Calculated properties

Calculations on gaseous PdCp2 (name: bis(cyclopentadienyl)palladium) with PBE0-D3(BJ)//ωB97X-D3(BJ) (remark: a ground state's spin is unsure) yield an E(singlet) − E(triplet) of 0.07 eV.

Calculations on gaseous NiH(iPr-amd) (name: (N,N'-diisopropylacetamidinato)hydridonickel) with r2SCAN-D4//ωB97X-D3(BJ) (remark: the singlet is spin-contaminated, so the true gap may differ much) yield an E(singlet) − E(triplet) of 0.24 eV.